Computed values

Compound & Symmetry & System & Method & S at carrier concentration 1e+18 cm⁻³ and T = 600 K [uV/K] & S at carrier concentration 1e+19 cm⁻³ and T = 600 K [uV/K] & S at carrier concentration 1e+20 cm⁻³ and T = 600 K [uV/K] & S at carrier concentration 1e+21 cm⁻³ and T = 600 K [uV/K] \\
\hline
ScIrSi & Pnma & holes & HSE06 + SOC & 9 & 10 & 17 & 44 \\